First-principles data

r2SCAN meta-GGA gives Cr5B3 in I4/mcm a K_0 of 311 GPa.
r2SCAN+rVV10 predicts that La3CuN3 in P4/mmm has a K_0 of 125 GPa.
r2SCAN+rVV10 predicts that Bi2InSe4 in R-3m has a K_0 of 36 GPa.
r2SCAN meta-GGA gives Mg3Ag6Zn in P21/m a K_0 of 81 GPa.
r2SCAN+rVV10 predicts that tetragonal La2InTe in P4/mmm has a K_0 of 55 GPa.
r2SCAN meta-GGA gives orthorhombic VFe14Al in Cmmm a K_0 of 159 GPa.
r2SCAN meta-GGA gives hexagonal CoNb3S6 in P6322 a K_0 of 86 GPa.
r2SCAN+rVV10 gives GaSb3Se6 in P21/m a K_0 of 23 GPa.
r2SCAN meta-GGA predicts that BaSr3Zr4O12 in Pm has a K_0 of 158 GPa.
r2SCAN+rVV10 predicts that tetragonal Hg2Cd3SeS4 in I-4m2 has a K_0 of 59 GPa.
r2SCAN meta-GGA gives tetragonal Ta9VO25 in I-4 a K_0 of 186 GPa.
r2SCAN meta-GGA predicts that cubic Fe2Ga3Ge in Fd-3m has a K_0 of 91 GPa.
r2SCAN+rVV10 predicts that orthorhombic KTaWO6 in Ima2 has a K_0 of 96 GPa.
r2SCAN meta-GGA gives tetragonal ZrTi3Al4 in P4/mmm a K_0 of 112 GPa.
r2SCAN meta-GGA gives ScTiN in Pmc21 a K_0 of 124 GPa.
r2SCAN meta-GGA gives L12 Zr3Al a K_0 of 102 GPa.
r2SCAN meta-GGA gives triclinic Ti4SnO10 in P-1 a K_0 of 196 GPa.
As measured, Ba2YCu3O7 (Pmmm) has a bulk modulus of 70.8 GPa (295 K, bulk YBCO with microcracks). r2SCAN+rVV10 gives Ba2YCu3O7 in Pmmm a K_0 of 134 GPa.
r2SCAN+rVV10 gives orthorhombic BiInTe in Pbam a K_0 of 23 GPa.
r2SCAN+rVV10 gives rock-salt PrN in Fm-3m a K_0 of 146 GPa.
r2SCAN meta-GGA gives PbSiO4 in I-4 a K_0 of 20 GPa.
r2SCAN+rVV10 gives AgCuSe2 in C2/m a K_0 of 48 GPa.
DFT (PBEsol) gives Ga2Te3 in Cc a K_0 of 28 GPa.
r2SCAN meta-GGA predicts that trigonal Li2CeN2 in P-3m1 has a K_0 of 118 GPa.
r2SCAN+D4 gives La2RhBr2 in P-3m1 a K_0 of 25 GPa.
r2SCAN+rVV10 gives orthorhombic Cu3SbSe3 in P212121 a K_0 of 43 GPa.
r2SCAN meta-GGA gives GdCo3ZnB in P6/mmm a K_0 of 140 GPa.
r2SCAN meta-GGA predicts that BaTi2As2O in P4/mmm has a K_0 of 81 GPa.
r2SCAN+U gives monoclinic Ca2W3O8 in Cm a K_0 of 147 GPa.
r2SCAN meta-GGA predicts that RuPt3 in P4/nmm has a K_0 of 286 GPa.
r2SCAN meta-GGA predicts that TaNi6In in P63/mmc has a K_0 of 210 GPa.
r2SCAN meta-GGA gives monoclinic SrAs2P in C2/m a K_0 of 45 GPa.